## Ca3La2Pd2 [C2/m]
DFT (r2SCAN) results
5d orbital population per La atom (occupied states): 2.4
occupied La 5d band centre relative to E_F: -1.40 eV
4f orbital population per La atom (occupied states): 0.1
occupied La 4f band centre relative to E_F: -1.99 eV
4d orbital population per Pd atom (occupied states): 9.4
occupied Pd 4d band centre relative to E_F: -3.34 eV

## Y3RhPt2InSn2 [Amm2]
DFT (r2SCAN) results
calculated SOC-corrected band gap: 0.00 eV

## Li4Cu3Cr3Sb2O16 [Cm]
r2SCAN+U results
absolute value of the spin moment μ_S at the Cu site (SOC included): 0.91 Bohr magnetons
absolute value of the spin moment μ_S at the Cr site (SOC included): 2.25 Bohr magnetons
total spin moment M_spin with spin–orbit coupling (SOC): 3.00 μB per formula unit

## BaCuZnSi2 [I-4m2]
DFT (r2SCAN) results
remark: metallic, and in good metals electrons carry most of the heat
K/μ: 1.47
longitudinal wave velocity: 5.10 km/s
shear-wave speed c_s: 3.05 km/s
mean sound speed: 3.37 km/s
characteristic Debye temperature Θ: 373 K
minimal lattice thermal conductivity (k_min): 0.86 W/(m·K)

## Ba4Ru2WO12 [R3m]
DFT (r2SCAN) results
formation energy per atom: -2.39 eV per atom

## Rh2NbGa [P4/mmm]
DFT (r2SCAN) results
rigidity modulus: 104 GPa
elastic modulus: 272 GPa
Poisson ratio (ν): 0.30
mass per unit volume: 10.5 g/cm^3
K: 230 GPa
elastic anisotropy index Aᵁ: 0.23

## Sc4Ir3 [R-3m]
DFT (r2SCAN) results
shortest Sc–Ir bond length: 2.74 Å

## Mg3TcH7 [P63/mmc]
DFT (r2SCAN) results
Bader volume averaged over Mg sites: 6.0 Å^3
Bader volume averaged over Tc sites: 18.7 Å^3
Bader volume averaged over H sites: 9.7 Å^3